Computed values

Task: estimate the DFT (r2SCAN) result for the F_O-N_O associate in tetragonal germania.
Answer: E_b (energy cost of separating the pair) for F_O^{+1} + N_O^{0} ⇌ (F_O-N_O)^{+1} 0.17 eV and E_b (energy cost of separating the pair) for F_O^{+1} + N_O^{-1} ⇌ (F_O-N_O)^{0} 0.72 eV

Q: What does DFT (r2SCAN) give for the Al_Zr-F_O associate in monoclinic ordered Hf0.5Zr0.5O2 [Pc] (ordered alloy)?
A: The E_b (energy cost of separating the pair) for Al_Zr^{0} + F_O^{+1} ⇌ (Al_Zr-F_O)^{+1} is 0.19 eV, the E_b (energy cost of separating the pair) for Al_Zr^{-1} + F_O^{+1} ⇌ (Al_Zr-F_O)^{0} is 0.53 eV, the E_b (energy cost of separating the pair) for Al_Zr^{-1} + F_O^{0} ⇌ (Al_Zr-F_O)^{-1} is 0.41 eV and the E_b (energy cost of separating the pair) for Al_Zr^{-1} + F_O^{-1} ⇌ (Al_Zr-F_O)^{-2} is 0.28 eV.

Q: What does DFT (r2SCAN) give for Sc on Hf's site next to Ti on Hf's site in monoclinic HfO2 [P21/c]?
A: The E_b (energy cost of separating the pair) for Sc_Hf^{-1} + Ti_Hf^{0} ⇌ (Sc_Hf-Ti_Hf)^{-1} is 0.10 eV, the E_b (energy cost of separating the pair) for Sc_Hf^{-1} + Ti_Hf^{-1} ⇌ (Sc_Hf-Ti_Hf)^{-2} is -0.18 eV and the E_b (energy cost of separating the pair) for Sc_Hf^{-1} + Ti_Hf^{-2} ⇌ (Sc_Hf-Ti_Hf)^{-3} is -0.33 eV.

Task: estimate the DFT (r2SCAN) result for N on O's site next to a vacancy of La in hexagonal La2O3 [P-3m1] (remark: N_O–v_La(+4) may not be converged; N_O(+4) may not be converged; the host may rearrange around v_La(0)).
Answer: E_b (energy cost of separating the pair) for N_O^{+4} + V_La^{0} ⇌ (N_O-V_La)^{+4} 5.05 eV

Q: What does DFT (r2SCAN) give for the Mg_Zr-N_O associate in monoclinic zirconium dioxide [P21/c]?
A: The E_b (energy cost of separating the pair) for Mg_Zr^{-2} + N_O^{+4} ⇌ (Mg_Zr-N_O)^{+2} is 2.99 eV, the E_b (energy cost of separating the pair) for Mg_Zr^{-2} + N_O^{+2} ⇌ (Mg_Zr-N_O)^{0} is 1.51 eV and the E_b (energy cost of separating the pair) for Mg_Zr^{-2} + N_O^{-1} ⇌ (Mg_Zr-N_O)^{-3} is -0.61 eV.

Task: estimate the hybrid DFT (HSE06) result for the C_P-P_In associate in indium(III) phosphide.
Answer: E_b (energy cost of separating the pair) for C_P^{-1} + P_In^{+2} ⇌ (C_P-P_In)^{+1} 0.92 eV, E_b (energy cost of separating the pair) for C_P^{-1} + P_In^{+1} ⇌ (C_P-P_In)^{0} 0.62 eV and E_b (energy cost of separating the pair) for C_P^{-1} + P_In^{0} ⇌ (C_P-P_In)^{-1} 0.39 eV

Q: What does DFT (r2SCAN) give for the Ga_Cd-V_Te associate in cadmium telluride?
A: The E_b (energy cost of separating the pair) for Ga_Cd^{+1} + V_Te^{+2} ⇌ (Ga_Cd-V_Te)^{+3} is -0.80 eV and the E_b (energy cost of separating the pair) for Ga_Cd^{+1} + V_Te^{0} ⇌ (Ga_Cd-V_Te)^{+1} is 0.38 eV.

Q: What does hybrid DFT (HSE06) give for the Zr_Y-V_O associate in bixbyite yttria?
A: The E_b (energy cost of separating the pair) for Fermi level at the host's own trapped hole's level is -0.47 eV, the E_b (energy cost of separating the pair) for Fermi energy at mid-gap is -0.47 eV, the E_b (energy cost of separating the pair) for Fermi energy at the conduction band edge is 0.17 eV and the E_b (energy cost of separating the pair) for neutral pair from neutral constituents is 0.33 eV.

Task: estimate the PBE0 result for the Mg_Zn-Si_Zn associate in zinc(II) oxide.
Answer: E_b (energy cost of separating the pair) for Mg_Zn^{0} + Si_Zn^{+2} ⇌ (Mg_Zn-Si_Zn)^{+2} -0.01 eV

Task: estimate the hybrid DFT (HSE06) result for the N_O-V_Ga associate in monoclinic IGZO [P2/m] (ordered alloy) (remark: v_Ga can rearrange into a lower defect).
Answer: E_b (energy cost of separating the pair) for Fermi energy at the conduction band edge -1.08 eV

Task: estimate the hybrid DFT (HSE06) result for the S_O-V_O associate in alpha-quartz silicon dioxide [P3221] (remark: S_O–v_O(+2) has rearranged away from the named sites; S_O–v_O(+2) may not be converged; S_O(+2) may not be converged; the host may rearrange around S_O(+2)).
Answer: E_b (energy cost of separating the pair) for Fermi energy at the valence band edge -0.72 eV

Q: What does hybrid DFT (HSE06) give for the B_Ga-V_N associate in gallium(III) nitride?
A: The E_b (energy cost of separating the pair) for B_Ga^{0} + V_N^{+3} ⇌ (B_Ga-V_N)^{+3} is 1.58 eV and the E_b (energy cost of separating the pair) for B_Ga^{0} + V_N^{+1} ⇌ (B_Ga-V_N)^{+1} is 0.95 eV.

Q: What does PBE0 give for Be on B's site next to C on N's site in h-BN [P63/mmc]?
A: The E_b (energy cost of separating the pair) for Be_B^{0} + C_N^{+1} ⇌ (Be_B-C_N)^{+1} is 0.64 eV, the E_b (energy cost of separating the pair) for Be_B^{0} + C_N^{0} ⇌ (Be_B-C_N)^{0} is 0.42 eV, the E_b (energy cost of separating the pair) for Be_B^{-1} + C_N^{0} ⇌ (Be_B-C_N)^{-1} is -0.78 eV and the E_b (energy cost of separating the pair) for Be_B^{-1} + C_N^{-1} ⇌ (Be_B-C_N)^{-2} is -1.84 eV.

Task: estimate the hybrid DFT (HSE06) result for the N_S-O_S associate in tungstenite (tungsten disulphide) [P63/mmc].
Answer: E_b (energy cost of separating the pair) for Fermi energy at mid-gap 0.12 eV and E_b (energy cost of separating the pair) for Fermi energy at the conduction band edge 0.12 eV

Task: estimate the hybrid DFT (HSE06) result for the Be_Ga-V_O associate in beta-gallium(III) oxide [C2/m].
Answer: E_b (energy cost of separating the pair) for Fermi level at the host's own trapped hole's level 0.60 eV, E_b (energy cost of separating the pair) for Fermi energy at mid-gap 1.87 eV, E_b (energy cost of separating the pair) for Fermi energy at the conduction band edge 0.25 eV and E_b (energy cost of separating the pair) for neutral pair from neutral constituents 2.01 eV

Task: estimate the hybrid DFT (HSE06) result for the C_Al-Hf_Al associate in α-aluminum oxide (remark: C_Al–Hf_Al(-3) has rearranged away from the named sites; the host may rearrange around C_Al–Hf_Al(-3); the host may rearrange around C_Al(-3)).
Answer: E_b (energy cost of separating the pair) for C_Al^{-3} + Hf_Al^{0} ⇌ (C_Al-Hf_Al)^{-3} 3.01 eV

Q: What does hybrid DFT (HSE06) give for Al on Ti's site next to N on O's site in anatase TiO2 [I41/amd] (remark: Al_Ti–N_O(+6) may not be converged)?
A: The E_b (energy cost of separating the pair) for Fermi energy at mid-gap is 1.06 eV.

Q: What does DFT (r2SCAN) give for the Ca_La-Si_Al associate in rhombohedral LAO [R-3c]?
A: The E_b (energy cost of separating the pair) for Ca_La^{-1} + Si_Al^{+1} ⇌ (Ca_La-Si_Al)^{0} is 0.16 eV.

Q: What does hybrid DFT (HSE06) give for the As_Ga-Te_As associate in gallium(III) arsenide?
A: The E_b (energy cost of separating the pair) for Fermi energy at the valence band edge is -0.86 eV, the E_b (energy cost of separating the pair) for Fermi energy at mid-gap is 0.30 eV, the E_b (energy cost of separating the pair) for Fermi energy at the conduction band edge is 0.49 eV and the E_b (energy cost of separating the pair) for neutral pair from neutral constituents is 0.49 eV.

Task: estimate the hybrid DFT (HSE06) result for the B_Si-O_i associate in β-silicon nitride (remark: B_Si–O_i can rearrange into a lower defect).
Answer: E_b (energy cost of separating the pair) for B_Si^{-1} + O_i^{0} ⇌ (B_Si-O_i)^{-1} 0.67 eV

Q: What does hybrid DFT (HSE06) give for the H_i-H_i associate in magnesia?
A: The E_b (energy cost of separating the pair) for H_i^{+1} + H_i^{+1} ⇌ (H_i-H_i)^{+2} is -0.34 eV, the E_b (energy cost of separating the pair) for H_i^{-1} + H_i^{+1} ⇌ (H_i-H_i)^{0} is 2.39 eV and the E_b (energy cost of separating the pair) for H_i^{-1} + H_i^{-1} ⇌ (H_i-H_i)^{-2} is -0.04 eV.

Q: What does DFT (r2SCAN) give for the Se_Si-O_i associate in silicon?
A: The E_b (energy cost of separating the pair) for Se_Si^{+2} + O_i^{0} ⇌ (Se_Si-O_i)^{+2} is 0.32 eV, the E_b (energy cost of separating the pair) for Se_Si^{+1} + O_i^{0} ⇌ (Se_Si-O_i)^{+1} is 0.26 eV and the E_b (energy cost of separating the pair) for Se_Si^{0} + O_i^{0} ⇌ (Se_Si-O_i)^{0} is 0.20 eV.

Task: estimate the DFT (r2SCAN) result for the Ge_In-Zn_In associate in bixbyite indium(III) oxide [Ia-3].
Answer: E_b (energy cost of separating the pair) for Ge_In^{+1} + Zn_In^{0} ⇌ (Ge_In-Zn_In)^{+1} 0.15 eV and E_b (energy cost of separating the pair) for Ge_In^{+1} + Zn_In^{-1} ⇌ (Ge_In-Zn_In)^{0} 0.48 eV

Task: estimate the hybrid DFT (HSE06) result for the O_N-Sc_Al associate in aluminum nitride.
Answer: E_b (energy cost of separating the pair) for Fermi energy at the valence band edge 0.34 eV, E_b (energy cost of separating the pair) for Fermi energy at mid-gap 0.34 eV, E_b (energy cost of separating the pair) for Fermi energy at the conduction band edge 0.66 eV and E_b (energy cost of separating the pair) for neutral pair from neutral constituents 0.84 eV